Li₃Cd₂SbO₆ (Fddd, No. 70) was studied in DD-r²SCANH with spin-orbit coupling, where its difference between the lowest direct and fundamental band gaps (E_dir − Eg) in DD-r2SCANH equals 0.13 eV.
MgAl₂Te₄ (I-4, No. 82) was studied in DD-r²SCANH with spin-orbit coupling, where its difference between the lowest direct and fundamental band gaps (E_dir − Eg) in DD-r2SCANH equals 0.00 eV.